First-principles data

* V₂Fe₄BeSi (P4/mmm, no. 123), (201) face, non-spin-polarized: r²SCAN surface formation energy 3.8 J m⁻²
* MoCrRu₄ZnAl (P4/mmm, no. 123), (102) face: GGA-PBEsol surface formation energy 2.9 J m⁻²
* K₃NaCd₂Bi₂O (Immm, no. 71), (010) face: r²SCAN surface formation energy 0.3 J m⁻²
* Ti₄As₃ (I4̄3d, no. 220), (611) face: r²SCAN surface formation energy 1.4 J m⁻²